Calculated properties

Task: estimate the HSE06 result for interstitial Cl in amorphous HfSiO4 (remark: this method missed its lab check; a learned potential made the glass).
Answer: standard deviation over sites of the vertical charge transition level above the VBM, charge +1 to 0 0.24 eV and standard deviation over sites of the vertical charge transition level above the VBM, charge 0 to -1 0.63 eV

Q: What does HSE06 give for Se on O's site in amorphous Al2O3 (remark: this method missed its lab check; a learned potential made the glass)?
A: The standard deviation over sites of the vertical charge transition level above the VBM, charge +2 to +1 is 0.63 eV, the standard deviation over sites of the vertical charge transition level above the VBM, charge +1 to 0 is 0.16 eV and the standard deviation over sites of the vertical charge transition level above the VBM, charge 0 to +1 is 0.24 eV.